Computed values

* ordered Hg$_{0.2}$Cd$_{0.8}$Se [P3m1, no. 156]: r2SCAN+rVV10 G-modulus 14 GPa, Young modulus 38 GPa
* RuW$_2$O$_6$ [P4$_2$/mnm, no. 136]: r2SCAN ΔE$_f$ -1.9 eV/atom
* AuGa$_{15}$As$_{15}$I [Cm, no. 8]: r2SCANh magnetic moment per atom 0.0 Bohr magnetons per atom
* Hf11MoN16 [P2]: HSEsol calculated energy gap 0.8 eV
* Mg$_{15}$PtO$_{16}$ [P4$_2$/mmc, no. 131], (201) face: r2SCAN (remark: perhaps lowered by a distortion) surface energy γ 0.1 J/m^2
* AcCo$_2$Si$_2$ [I4/mmm, no. 139]: r2SCAN ρ 7.55 g cm⁻³, decomposition energy (negative if stable) -49 meV/atom, cohesive energy (E$_{coh}$) 5.02 eV/atom, N(E$_F$) 0.67 per eV per atom
* Ni$_{14}$Cu$_{10}$Ag$_3$ [P-3m1, no. 164], neutral copper monovacancy (VCu), Cu-rich: r2SCAN E$_f$ 1.2 eV
* calcium monoaluminate (CaAl$_2$O$_4$) [P2$_1$/c, no. 14]: HSE06 calculated minimum direct band gap 6.30 eV
* V$_4$O [P4/nmm, no. 129]: r2SCAN ΔE$_f$ -0.9 eV/atom
* V$_{17}$Fe$_3$Sb$_{16}$ [P2, no. 3]: r2SCAN magnetic moment per atom 0.0 Bohr magnetons per atom
* CuNi$_2$CoTe$_8$ [P-3m1, no. 164]: r2SCAN+rVV10 area-averaged γ of the equilibrium crystal shape (ECS) 0.49 J/m^2, Wulff area ratio A$_{hkl}$/A$_{total}$ for the dominant form 35 %, flatness of the equilibrium crystal shape 1.73, elongation of the equilibrium morphology 1, sphericity Ψ of the equilibrium particle shape 0.89, nanoparticle formation energy (size 5 nm) -0.068 eV/atom
* MnTaW$_6$Se$_{16}$ [Amm2, no. 38]: r2SCAN calculated energy gap 0.5 eV